Simulation summary

Ni3Al in Pm-3m, antisite disorder, long-range order parameter 0.00, where 1 is ordered and 0 random, begun with parallel moments / r2SCAN on PBEsol geometries (remark: any ferromagnetism of this host is weak, and may not be real; this functional tends to overestimate metals' moments) / density of states at the Fermi level: 0.86 states/(eV atom) / energy above the perfect crystal: 0.136 eV/atom
CuAl₂ in I4/mcm, No. 140, gallium atoms randomly occupying aluminum lattice sites, c = 24.8/100 per lattice site, or 37% relative to Al sites only / r2SCAN on PBEsol geometries / density of states at the Fermi level: 0.30 states/(eV atom)
Rh in Fm-3m, No. 225, freestanding [100]-oriented nanowire, 0.98 nm in diameter,, 21 atoms in one repeat length / RPBE on rescaled r2SCAN geometries (remark: functionals differ widely on its moments) / density of states at the Fermi level: 1.91 states/(eV atom)
amorphous W45Si30N25, melt-quenched / r2SCAN on PBEsol geometries (remark: its elements have begun to separate, so it may depend on the cell's size; a learned potential made the glass) / density of states at the Fermi level: 0.37 states/(eV atom)
HfN in Fm-3m, No. 225, freestanding [110]-oriented nanowire, 0.6 nm in diameter,, 8 atoms/cell, cell formula Hf₄N₄ / PBEsol on rescaled r2SCAN geometries / density of states at the Fermi level: 0.198 states/(eV atom)
Os₂Al₃ in I4/mmm, No. 139, free-standing (001) nanofilm (thickness 2.12 nm), 15 atomic layers thick, Al surface and Os subsurface layers on each side, 1.26 Å apart before relaxation / r²SCAN / density of states at the Fermi level: 0.248 states/(eV atom)
NiSi in Pnma, No. 62, niobium atoms randomly occupying nickel lattice sites, c = 3.1/100 per lattice site, or 6% relative to Ni sites only / r2SCAN on PBEsol geometries / density of states at the Fermi level: 0.31 states/(eV atom)
Cu in Fm-3m, No. 225, hafnium atoms randomly occupying copper lattice sites, concentration of 2.9 per 100 host sites / GGA-PBEsol / density of states at the Fermi level: 0.33 states/(eV atom)
Al₃Hf in I4/mmm, No. 139, free-standing (101) nanofilm (thickness 2.96 nm), D0₂₂ structure, 33 atomic layers, Al-terminated on both faces with the cut 0.90 Å above the next Al layer / r²SCAN (remark: partly reconstructed from the ideal cut) / density of states at the Fermi level: 0.275 states/(eV atom)